compound & symmetry & system & functional & remark & result \\
\hline
PtTe & R-3m & +1% equibiaxial strain in (0001) & PBE & - & D(E) averaged from about 0.2 eV below to about 0.2 eV above EF 0.490 states/eV per atom; Fermi-surface average of vF 7.695 10⁵ m/s \\
WSTe & - & ultrathin sheet & revPBE & doubtful & ionization potential (IP) 4.19 eV \\